Calculated properties

1. parkerite-type Ni₃Bi₂S₂, r2SCAN-optimized geometry, lattice parameters a > b > c: LAK + Boltzmann transport with a constant mean free path (remark: the same calculation in r2SCAN missed its lab check) ordinary weak-field Hall coefficient at 295 K (negative if electron-like) (averaged over directions) 1.78 ×10⁻¹⁰ m³/C
2. NbO (space group Pm-3m), geometry optimized at the r²SCAN level: r2SCAN + SOC + Boltzmann transport with a constant relaxation time (remark: the same calculation in r2SCAN missed its lab check on Hall coefficients for a constant mean free path; the mean Hall coefficient's sign depends on the scattering that is assumed) ordinary weak-field Hall coefficient at 295 K (negative if electron-like) 0.170 ×10⁻¹⁰ m³/C
3. tetragonal TiH₂, geometry optimized at the r²SCAN level: r2SCAN + Boltzmann transport with a constant relaxation time (remark: this method missed its lab check on Hall coefficients for a constant mean free path) ordinary weak-field Hall coefficient at 295 K (negative if electron-like) (field along a) -2.85 ×10⁻¹⁰ m³/C, ordinary weak-field Hall coefficient at 295 K (negative if electron-like) (field along c) -6.64 ×10⁻¹⁰ m³/C, ordinary weak-field Hall coefficient at 295 K (negative if electron-like) (averaged over directions) -4.12 ×10⁻¹⁰ m³/C
4. Pt₃Bi₂Se₂ (space group I2₁3), geometry optimized at the r²SCAN level: PBEsol + Boltzmann transport with a constant relaxation time (remark: the same calculation in r2SCAN missed its lab check on Hall coefficients for a constant mean free path) ordinary weak-field Hall coefficient at 295 K (negative if electron-like) 9.31 ×10⁻¹⁰ m³/C
5. Pd₅SnP (space group P4/mmm), geometry optimized at the r²SCAN level: r2SCAN + Boltzmann transport with a constant mean free path (remark: this method missed its lab check; the mean Hall coefficient's sign depends on the scattering that is assumed) ordinary weak-field Hall coefficient at 295 K (negative if electron-like) (field along a) -0.966 ×10⁻¹⁰ m³/C, ordinary weak-field Hall coefficient at 295 K (negative if electron-like) (field along c) -2.97 ×10⁻¹⁰ m³/C, ordinary weak-field Hall coefficient at 295 K (negative if electron-like) (averaged over directions) -1.63 ×10⁻¹⁰ m³/C
6. D0a TaNi₃, r²SCAN geometry, a < c < b setting: PBEsol + Boltzmann transport with a constant relaxation time (remark: the same calculation in r2SCAN missed its lab check on Hall coefficients for a constant mean free path; so anisotropic that a polycrystal's value can lie far from the mean) ordinary weak-field Hall coefficient at 295 K (negative if electron-like) (field along a) 7.33 ×10⁻¹⁰ m³/C, ordinary weak-field Hall coefficient at 295 K (negative if electron-like) (field along b) 3.06 ×10⁻¹⁰ m³/C, ordinary weak-field Hall coefficient at 295 K (negative if electron-like) (field along c) 2.23 ×10⁻¹⁰ m³/C, ordinary weak-field Hall coefficient at 295 K (negative if electron-like) (averaged over directions) 4.21 ×10⁻¹⁰ m³/C
7. IrO₂ (space group P4₂/mnm), geometry optimized at the r²SCAN level: LAK + Boltzmann transport with a constant mean free path (remark: the same calculation in r2SCAN missed its lab check) ordinary weak-field Hall coefficient at 295 K (negative if electron-like) (field along a) 1.62 ×10⁻¹⁰ m³/C, ordinary weak-field Hall coefficient at 295 K (negative if electron-like) (field along c) -0.884 ×10⁻¹⁰ m³/C, ordinary weak-field Hall coefficient at 295 K (negative if electron-like) (averaged over directions) 0.783 ×10⁻¹⁰ m³/C
8. MgCu₂ Laves phase, geometry optimized at the r²SCAN level: r2SCAN + Boltzmann transport with a constant relaxation time (remark: this method missed its lab check on Hall coefficients for a constant mean free path) ordinary weak-field Hall coefficient at 295 K (negative if electron-like) -1.28 ×10⁻¹⁰ m³/C
9. Ta₂Co (space group I4/mcm), geometry optimized at the r²SCAN level: r2SCAN + Boltzmann transport with a constant relaxation time (remark: this method missed its lab check on Hall coefficients for a constant mean free path) ordinary weak-field Hall coefficient at 295 K (negative if electron-like) (field along a) 2.73 ×10⁻¹⁰ m³/C, ordinary weak-field Hall coefficient at 295 K (negative if electron-like) (field along c) -1.86 ×10⁻¹⁰ m³/C, ordinary weak-field Hall coefficient at 295 K (negative if electron-like) (averaged over directions) 1.20 ×10⁻¹⁰ m³/C
10. HfPtGa (space group P-62c), r2SCAN structure: HSE06 + Boltzmann transport with a constant mean free path (remark: the same calculation in r2SCAN missed its lab check; a component's sign depends on the scattering that is assumed; so anisotropic that a polycrystal's value can lie far from the mean) ordinary weak-field Hall coefficient at 295 K (negative if electron-like) (field along a) -2.78 ×10⁻¹⁰ m³/C, ordinary weak-field Hall coefficient at 295 K (negative if electron-like) (field along c) -31.6 ×10⁻¹⁰ m³/C, ordinary weak-field Hall coefficient at 295 K (negative if electron-like) (averaged over directions) -12.4 ×10⁻¹⁰ m³/C
11. LiCaGe2 (space group Pnma), r2SCAN structure, axes b < a < c: LAK + Boltzmann transport with a constant mean free path (remark: the same calculation in r2SCAN missed its lab check; so anisotropic that a polycrystal's value can lie far from the mean) ordinary weak-field Hall coefficient at 295 K (negative if electron-like) (field along a) 4.52 ×10⁻¹⁰ m³/C, ordinary weak-field Hall coefficient at 295 K (negative if electron-like) (field along b) 11.3 ×10⁻¹⁰ m³/C, ordinary weak-field Hall coefficient at 295 K (negative if electron-like) (field along c) 6.96 ×10⁻¹⁰ m³/C, ordinary weak-field Hall coefficient at 295 K (negative if electron-like) (averaged over directions) 7.59 ×10⁻¹⁰ m³/C
12. CaAuBi (space group F-43m): PBEsol + Boltzmann transport with electron-phonon scattering (remark: the same calculation in r2SCAN missed its lab check on Hall coefficients for a constant mean free path; without dispersion, so weakly bound layers or chains may lie too far apart) ordinary weak-field Hall coefficient at 295 K (negative if electron-like) -42.3 ×10⁻¹⁰ m³/C, phonon-limited Hall mobility at 295 K 180 cm²/(V s)
13. Sr2Nb5O9 (space group P4/mmm), r2SCAN structure: HSE06 + Boltzmann transport with a constant mean free path (remark: the same calculation in r2SCAN missed its lab check; so anisotropic that a polycrystal's value can lie far from the mean) ordinary weak-field Hall coefficient at 295 K (negative if electron-like) (field along a) -3.16 ×10⁻¹⁰ m³/C, ordinary weak-field Hall coefficient at 295 K (negative if electron-like) (field along c) -4.62 ×10⁻¹⁰ m³/C, ordinary weak-field Hall coefficient at 295 K (negative if electron-like) (averaged over directions) -3.65 ×10⁻¹⁰ m³/C
14. Mo3Ir (space group Pm-3n), r2SCAN structure: r2SCAN + Boltzmann transport with a constant relaxation time (remark: this method missed its lab check on Hall coefficients for a constant mean free path; the lattice has imaginary phonons at 295 K in one or more functionals; the mean Hall coefficient's sign depends on the scattering that is assumed) ordinary weak-field Hall coefficient at 295 K (negative if electron-like) -0.433 ×10⁻¹⁰ m³/C
15. B2 PdCu, geometry optimized at the r²SCAN level: HSE06 + Boltzmann transport with a constant mean free path (remark: the same calculation in r2SCAN missed its lab check; the mean Hall coefficient's sign depends on the scattering that is assumed) ordinary weak-field Hall coefficient at 295 K (negative if electron-like) -0.545 ×10⁻¹⁰ m³/C
16. CsCl-type CaPd (space group Pm-3m): PBEsol + Boltzmann transport with electron-phonon scattering (remark: the same calculation in r2SCAN missed its lab check on Hall coefficients for a constant mean free path) ordinary weak-field Hall coefficient at 295 K (negative if electron-like) -3.04 ×10⁻¹⁰ m³/C, phonon-limited Hall mobility at 295 K 40 cm²/(V s)